NiRuCuAl (space group No. 216), Pd_Ni center, 1 in every 8 substituted / DFT-PBE / energy of substitution 0.15 eV